DFT results

Crystal	Space group	System	Theory	Summed spin population Σρ(Al) [electrons]	Summed spin population Σρ(C) [electrons]	Summed spin population Σρ(O) [electrons]	Summed spin population Σρ(Zn) [electrons]
α-Al2O3	R-3c	C on Al's site next to Zn on Al's site, charge +2, spin 1, about C1 symmetry	r²SCAN on HSE06 geometries	-0.03	0.00	1.98	0.05